clean (0001) surface of ruthenium, C atom (bonded to 3 H and C; one of 3 alike) of intact adsorbed GaEt3, surface concentration Γ = 0.99 nm⁻² / PBEsol ΔSCF on r2SCAN+rVV10 geometries (remark: its lab check passed, but had no case like this; at best metastable, as a reacted form is lower) / binding energy Eb of the carbon 1s level with respect to the Fermi energy after calibration to one experimental line 284.36 eV